Calculated properties

1. cleavage of SiH2Cl2* into SiHCl2* and H* on the (111) face of Ni/Si-terminated NiSi predosed with 1.3 iPr-amd per square nanometre, 1.54 nm² cell, iPr-amd: N,N'-diisopropylacetamidinate: rev-vdW-DF2 (remark: the saddle is mainly another motion than the bond's breaking) Si-H bond length in the transition state (breaking bond) 1.53 Å, modulus of the imaginary harmonic frequency of the transition structure on a rigid slab 45 1/cm, net charge on the adsorbate at the saddle point (Bader partitioning) -0.15 e, zero-point energy contribution to the forward activation barrier -0.02 eV
2. 4H-SiC in P63mc, B on C's site next to Si on C's site, 4H polytype, charge 0, spin 1/2, on the quasi-cubic site of C and the quasi-cubic site of C, about C1 symmetry, nucleus: C with 4 Si at 1.88 to 1.89 Å, 3.11 Å from the atom with the most spin: r2SCAN on HSE06 geometries (remark: in a test radical the isotropic part was over 25% off the all-electron value) isotropic ¹³C hyperfine coupling constant 24.6 MHz, b(¹³C) (where A∥ = a + 2b) 5.63 MHz
3. bare TiO2 rutile (110) surface, Cl atom (in Cl3Si; bonded to Si; Cl-Si 2.01 Å; one of 2 alike) of the adsorbed product of the step Si2Cl6 → SiCl3* + SiCl3* (SiCl3 = trichlorosilyl), adsorption density 0.87 nm⁻²: PBEsol ΔSCF on r2SCAN+rVV10 geometries (remark: not checked against measurements; the product may have lower forms) Cl 2p3/2 BE shift (reference: Cl attached to Si in Si2Cl6 vapor) -1.06 eV
4. gas-phase dissociative electron attachment e⁻ + AsH(NEt2)2 → As(NEt2)2 + H⁻: ωB97M-V//ωB97X-D3(BJ) (remark: not checked against measurements) thermodynamic threshold energy at 0 K 2.06 eV
5. gaseous GaMe2(SiMe3), name: dimethyl(trimethylsilyl)gallium: binary-encounter-Bethe (BEB) theory on G0W0 levels//ωB97X-D3(BJ) (remark: not checked against measurements) Maxwellian-averaged ionization rate coefficient at an electron temperature of 2 eV 7.4e-16 m³/s, Maxwellian-averaged ionization rate coefficient at an electron temperature of 3 eV 5.6e-15 m³/s, Maxwellian-averaged ionization rate coefficient at an electron temperature of 5 eV 3.5e-14 m³/s, Maxwellian-averaged ionization rate coefficient at an electron temperature of 10 eV 1.7e-13 m³/s
6. monolayer WSe2 capped with amorphous HfO2, O atom (bonded to 1 H at 0.96 Å and 2 Hf at 2.13 Å; bonded to the added H; 1.6 Å into the amorphous HfO2 from the interface) at an O vacancy with added H (charge +3; 0.9 Å into the amorphous HfO2 from the interface) in a stack: HSE06 on HSE06+D3(BJ) geometries (remark: one small model of the interface; includes a wider rearrangement of the stack; an unsure alignment; atoms move off their sites; the passivant doesn't stay bonded at the defect) IAO partial charge on O in the ground state -0.76 e
7. Al_Co substitutional defect at the coincidence-site interface of B20-type CoSi(001) and N-terminated TiN(111), Co replaced by a solute atom 0.8 Å from the interface, coverage one solute per 1.15 nm², 6 and 15 surface cells matched, relative rotation 0°, TiN strained 1.5% and -2.4%: r2SCAN (remark: not checked against measurements; an idealized interface, with no sites tried inside the TiN; r2SCAN probably overstates its magnetism; may not be fully relaxed; the host has moments that may be an artifact; the interface was relaxed in a higher electronic state) segregation energy relative to a substitutional site in bulk CoSi (negative = favorable segregation) -2.03 eV
8. ZnO (zinc oxide), Pt substitutional on Zn (Pt_Zn), spin state with total moment 1 μB for defect charge +1 and 0 μB for defect charge 0: HSE06 (remark: the spin is unsure) total mass-weighted distortion ΔQ (+1/0) 3.48 amu^½ Å, largest atom displacement on changing charge state, +1/0 0.33 Å
9. α-cristobalite SiO2(101) with 4.9 F atoms per nm², ligand transfer F* + BF2Cl → Cl* + BF3, which hands Cl to a top Si atom (originally bonded to 3 O and 1 F), cell area 1.63 nm²: ωB97M-V//r2SCAN+rVV10 with a CCSD(T) cluster correction (remark: r2SCAN+rVV10 missed its lab check on barriers) energy barrier from the adsorbed state 1.47 eV, E_TS − E_separated reactants 1.17 eV, E_TS − E_products(ads) 1.54 eV, overall barrier including desorption (largest rise from any state to a later one) 1.47 eV
10. alpha-alumina, pair made of a Zn substitutional on Al and a missing O atom (Zn_Al–V_O), charge 0, spin 1/2, about C1 symmetry, nucleus: Al with 5 O at 1.83 to 1.95 Å, 3.09 Å from the atom with the most spin: HSE06 ²⁷Al nuclear quadrupole coupling constant (NQCC) 7.03 MHz, EFG asymmetry parameter η 0.30, ∫(ρ↑ − ρ↓) dV over the atom's Voronoi cell 0.196 electrons, s contribution to the site's PAW-sphere spin magnetisation 0.015 electrons, p-orbital spin population in the atom's PAW sphere 0.028 electrons, d-orbital spin population in the atom's PAW sphere 0.011 electrons
11. GaAl3P4 in P-43m, Ir on Ga's site, an ordered alloy: G0W0@r2SCAN + r2SCAN relaxation energies (remark: spin-orbit coupling matters here, and is left out; less sure for a partly filled d or f shell; not converged with the cell's size; not checked against measurements) (2+/+) double donor level above the valence band 0.42 eV
12. Ti2AlC in P63/mmc, #194, Sc diffusing by the vacancy mechanism, on the Al sublattice, in a pair with one Al vacancy: r2SCAN (remark: a structure wasn't relaxed in its final electronic state) Bader charge on Sc at the saddle point 0.79 e, transition-state scandium magnetic moment 0.35 Bohr magnetons, V_rel (saddle point) 7.8 Å3, minimum Sc-Ti distance at the transition state 2.91 Å, minimum Sc-Al distance at the transition state 3.04 Å
13. monoclinic gallium oxide, pair made of a Ca substitutional on Ga and an interstitial Li atom (Ca_Ga–Li_i), charge 0, on the Ga site with 6 O at 1.94 to 2.07 Å, atom: O with 1 Li at 1.79 Å, 2 Ga at 1.83 to 1.95 Å and 1 Ca at 2.23 Å, 1.8 Å from the defect: PBEsol ΔSCF on r2SCAN geometries (remark: such values missed their lab check) oxygen 1s core-electron binding energy minus its value at the same site in the defect-free lattice -0.27 eV, O 1s core-level binding energy shift relative to the average over O sites in the perfect crystal -0.49 eV
14. diamond-cubic Ge in Fd-3m, Ga on Ge's site next to Si on Ge's site, at the measured lattice, charge -1, C3v symmetry, local vibrational mode: the highest of 2, mainly a stretch of Ga-Si: r2SCAN mode kinetic energy fraction on the defect Si 0.80, mode KE fraction on one Ga (2.39 Å from defect Si) 0.14, tilt of the defect Si atom's oscillation direction away from ⟨111⟩ 2 degrees
15. outward diffusion of H at the Mo(111) surface, the most weakly bound atom of an adsorbed layer of 9.7 H atoms/nm² (5 per cell), with the others left on the surface, from its most stable site up to 2.15 Å deep to that on the surface: rev-vdW-DF2 (remark: not checked against measurements) overall activation energy (no ZPE) 0.26 eV, zero-point vibrational energy (ZPVE) correction to the barrier height -0.05 eV, rate prefactor ν at 300 °C 1.1e+13 s⁻¹
16. the gas-phase dissociative electron attachment e⁻ + MnCp(CO)2(PF3) → MnCp(CO)(PF3)⁻ + CO: PBE0-D3(BJ)//ωB97X-D3(BJ) (remark: not checked against measurements; the double hybrid and the other functionals disagree) thermodynamic threshold energy at 0 K 0.61 eV